First-principles data

According to RPBE//rev-vdW-DF2, the reaction N2H4* + O* → NH2NH* + OH* on Mo(111) (remark: not checked against measurements) has a ΔE_rxn (species adsorbed separately) of -0.66 eV.
According to rev-vdW-DF2//r2SCAN+rVV10, the reaction O-H* + Mo(MeCp)(CO)2(NO) → O-Mo(CO)2(NO)* + MeCpH (Mo(MeCp)(CO)2(NO) = dicarbonyl(methylcyclopentadienyl)(nitrosyl)molybdenum) at a full inhibitor layer of (dimethylamino)trimethylsilane (bound by SiMe3(NMe2) + H* → SiC3H9* + C2H7N; 2.7 per nm²) on OH-terminated amorphous Al2O3 (7.2 OH nm⁻²) (surface cell area 1.11 nm²) (remark: not checked against measurements; one patch of a glass that a learned potential made; the slab has a lower form) has a reaction energy to the adsorbed products, relative to the separated reactants of 1.95 eV and an overall reaction energy, separated reactants to separated products of 1.27 eV.
At the optB88-vdW//rev-vdW-DF2 level, the reaction Al(dmap)(CH3)2* → Al(dmap)(CH3)* + CH3* on Al/Ni-terminated NiAl(110) (dmap: 1-dimethylamino-2-propoxide) (remark: this method puts whole depositions too far uphill) shows a ΔE_rxn (species adsorbed separately) of 0.03 eV.
At the HSE06-D3(BJ)//r2SCAN+rVV10 level, the reaction PH2* → PH* + H* (decomposition of an adsorbed fragment; the group's H moves to a surface Si atom that is two bonds from its site, and its P atom bonds to a surface Si atom that is two bonds from its site) at the two atoms of one dimer (Si-PH2 and Si-H) on otherwise clean Si(001)-2×1 under −3.0% in-plane strain (2.22 nm² supercell) (remark: not checked against measurements; a bare dimer is flat rather than buckled in some state) shows a reaction energy, E(products) − E(reactants) of -0.29 eV and a reaction energy to the product at the most stable site found of -0.66 eV.
At the HSE06-D3(BJ)//r2SCAN+rVV10 level, the reaction H* + H* → H2(g) (recombinative desorption) at the two atoms of one dimer (Si-H and Si-H) on H-covered Si(001)-2×1, with one C atom in the nearest like top site that isn't bonded to the site (2.36 nm² cell) (remark: not checked against measurements) shows a reaction energy including product desorption of 2.16 eV, a reaction energy to the adsorbed products, before desorption of 2.10 eV and an E_des of the gaseous product of 0.05 eV.
According to rev-vdW-DF2, the reaction Mo(NH3)Cl* → Mo(HCl)(NH2)* on Mo/N-terminated β-Mo2N(001) (remark: this method puts whole depositions too far uphill) has a ΔE_rxn (species adsorbed separately) of 1.58 eV.
According to rev-vdW-DF2//r2SCAN+rVV10, the reaction Ta(NMe2)5 → Ta(NMe2)4* + NMe2* (dissociative adsorption) on bare amorphous InGaZnO4 (1.16 nm² supercell) (remark: not checked against measurements; one patch of a glass that a learned potential made; other bonds change too) has a ΔE_rxn from the separated reactants to the product of -3.15 eV.
At the RPBE//rev-vdW-DF2 level, the reaction SiN(C(CH3)(NCH(CH3)2))(CH(CH3)2)* → iPr-amd* + Si* on Si-terminated NiSi2(111) (iPr-amd: N,N'-diisopropylacetamidinate) (remark: not checked against measurements) shows a ΔE_rxn (species adsorbed separately) of -0.22 eV.
According to r2SCAN+rVV10//rev-vdW-DF2, the carbon-depositing step CCCC* → CCC* + C* on the (10-15) face of ruthenium (remark: not checked against measurements) has a ΔE_rxn (species adsorbed separately) of -0.15 eV.
According to RPBE//rev-vdW-DF2, the surface reaction OH_ads → H_ads + O_ads on the Si termination of PtSi(011) (cell parameters b < a < c) (remark: not checked against measurements; the surface itself rearranges) has a ΔE_rxn (species adsorbed separately) of 0.47 eV.
At the rev-vdW-DF2//r2SCAN+rVV10 level, the reaction O-H* + SiH2(NEt2)2 → O-SiH(NEt2)2* + H2 (SiH2(NEt2)2 = bis(diethylamino)silane) on OH-terminated amorphous SiO2 (4.1 OH nm⁻²) (surface cell area 1.45 nm²) (remark: not checked against measurements; one patch of a glass that a learned potential made; the slab has a lower form) shows a reaction energy to the adsorbed products, relative to the separated reactants of -1.93 eV, an overall reaction energy, separated reactants to separated products of -1.87 eV and a product desorption energy of 0.06 eV.
According to RPBE//rev-vdW-DF2, SiH3(ads) → SiH2(ads) + H(ads) on Si-terminated CoSi2(111) (remark: not checked against measurements) has a ΔE_rxn (species adsorbed separately) of -0.24 eV.
According to rev-vdW-DF2, Rh(211): cyclo[C(CHCH)CCHCHCH]* → cyclo[C(CCH)CCHCHCH]* + H* (remark: not checked against measurements) has a ΔE_rxn (species adsorbed separately) of -0.21 eV.
According to HSE06-D3(BJ)//r2SCAN+rVV10, the reaction SnH3* → SnH* + H2(g) (elimination from an adsorbed fragment; the group's H leaves with one of its own H atoms) at two bonded surface atoms (Ge-SnH3 and Ge-H) on hydrogen-passivated silicon (110) surface outside the reaction site (1.25 nm² supercell) (remark: not checked against measurements; the surface rearranged as it relaxed) has a reaction energy including product desorption of 0.56 eV, a reaction energy to the adsorbed products, before desorption of 0.50 eV and an E_des of the gaseous product of 0.07 eV.
At the optB88-vdW//r2SCAN+rVV10 level, the reaction O-H* + HfCp2Cl2 → O-Hf(C5H5)Cl2* + CpH (HfCp2Cl2 = dichlorobis(cyclopentadienyl)hafnium) at a full inhibitor layer of bis(dimethylamino)dimethylsilane (bound by SiMe2(NMe2)2 + H* → SiC4H12N* + C2H7N; 1.7 per nm²) on OH-terminated amorphous HfO2 (6.7 OH nm⁻²) (surface cell area 1.19 nm²) (remark: not checked against measurements; includes a rearrangement of the surface; one patch of a glass that a learned potential made) shows a reaction energy to the adsorbed products, relative to the separated reactants of -0.97 eV and an overall reaction energy, separated reactants to separated products of -0.30 eV.
According to rev-vdW-DF2, SiBr2Cl2* dissociation into SiBr2Cl* and Cl* on the Si-terminated C49-TiSi2(021) surface (a < c < b) (remark: not checked against measurements) has a ΔE_rxn (species adsorbed separately) of -1.25 eV.
At the optB88-vdW//rev-vdW-DF2 level, the reaction N2* → 2 N* on Si-terminated NbSi2(10-12) (remark: not checked against measurements; the surface itself rearranges) shows a ΔE_rxn (species adsorbed separately) of -2.17 eV.
At the optB88-vdW//rev-vdW-DF2 level, CHNH(a) → CNH(a) + H(a) on the W(110) facet (remark: not checked against measurements) shows a ΔE_rxn (species adsorbed separately) of 0.02 eV.
According to r2SCAN+rVV10//rev-vdW-DF2, the reaction Ni(dmap)* → Ni(CH3N(CH3)CH2C(CH3)O)* + H* on Ni/Si-terminated NiSi(010) (axes b < a < c) (dmap: 1-dimethylamino-2-propoxide) (remark: this method puts whole depositions too far uphill) has a ΔE_rxn (species adsorbed separately) of 0.06 eV.
At the r2SCAN+rVV10 level, the reaction SiMe3(NMe2) → C5H14NSi* + H* (by C-H scission; SiMe3(NMe2) = (dimethylamino)trimethylsilane) on clean (100) surface of copper (surface cell area 1.01 nm²) (remark: not checked against measurements) shows a reaction energy to the adsorbed products, relative to the separated reactants of -0.87 eV.
At the r2SCAN+rVV10//rev-vdW-DF2 level, the reaction O3* → O2* + O* on Ir(111) precovered with 9.7 O per nm² (1.03 nm² cell) (remark: not checked against measurements; the layer rearranges into a higher form than its reference, and a lower one may exist; it may split as it lands; the search may have missed a lower arrangement of the layer) shows a ΔE_rxn (species adsorbed separately) of -1.26 eV.
According to r2SCAN+rVV10, the reaction Si-O + H2 → Si-H + H-O of one molecule with one Si-O bond in Si36O75H6 model of amorphous SiO2 with a 1:6 OH-to-Si ratio (breaking one 1.64 Å bond, chosen for its low saddle-point energy, between an attacked Si with 4 O ligands and a leaving O linking 2 Si at an angle of 120°) (remark: this method missed its lab check on reaction energies; the glass is a bond-switching model) has a ΔEr with respect to the isolated gas molecule and the empty glass host (exothermic if < 0) of 0.75 eV.
At the optB88-vdW//rev-vdW-DF2 level, the formation of RhF2* and CH3CH(CH2)CH3* from Rh(CH3CH(CH2)CH3)F2* on RhAl(110) terminated by both Al and Rh atoms (remark: this method puts whole depositions too far uphill) shows a ΔE_rxn (species adsorbed separately) of 0.37 eV.
At the rev-vdW-DF2//r2SCAN+rVV10 level, the reaction [C2H3O2]* + Ru(tmm)(CO)3 → [C2H3O2]Ru(tmm)(CO)2* + CO (Ru(tmm)(CO)3 = tricarbonyl(trimethylenemethane)ruthenium) at a full inhibitor layer of acetic acid (bound by AcOH + OH* → C2H3O2* + H2O; 3.4 per nm²) on amorphous WO3, OH coverage 4.1 nm⁻² (native WOx model) (surface cell area 1.46 nm²) (remark: not checked against measurements; one patch of a glass that a learned potential made) shows a reaction energy to the adsorbed products, relative to the separated reactants of 0.96 eV and an overall reaction energy, separated reactants to separated products of 1.09 eV.